First-principles data

According to HSE06, WHfTe3S (Cm) (remark: doubtful: it includes the strain energy of another functional's geometry) has an E_f of -0.50 eV per atom.